DFT (r2SCAN) run on BeMg7S24Zn16(10-1) in Pm, No. 6 finished: surface energy = 0.53 J/m2
DFT (r2SCAN) run on O3SrTi(11-26) in R-3, No. 148 finished: surface energy = 0.80 J/m2